First-principles data

Task: estimate the HSE06 hybrid DFT result for Sr2NiO4 (I4/mmm) (spins alternating (101) planes).
Answer: net magnetic moment μ 0.04 μ_B/atom

Task: estimate the HSE06 hybrid DFT result for NiTa2O6 (P42/mnm).
Answer: net magnetic moment μ 0.22 μ_B/atom

Task: estimate the vdW-DF2 result for SrCrO2 (P4/mmm) (-1% biaxial strain in the (100) plane).
Answer: net magnetic moment μ 0.00 μ_B/atom

Task: estimate the DFT-LDA result for PtNiF2 (R-3m) (+3.6% biaxial strain in the (0001) plane).
Answer: net magnetic moment μ 0.47 μ_B/atom

Task: estimate the rev-vdW-DF2 result for CrAs2Se6 (R3).
Answer: net magnetic moment μ 0.23 μ_B/atom

Q: What does r2SCAN meta-GGA give for V5Ge3 (P63/mcm) (-1.5% biaxial strain in the (0001) plane) (remark: doubtful)?
A: The net magnetic moment μ is 0.27 μ_B/atom.

Task: estimate the DFT (PBEsol) result for CrBi4Te7 (C2/m) (-1.6% biaxial strain in the (010) plane).
Answer: net magnetic moment μ 0.33 μ_B/atom

Task: estimate the SCAN result for L12 AlCo3 (+3% biaxial strain in the (001) plane).
Answer: net magnetic moment μ 1.13 μ_B/atom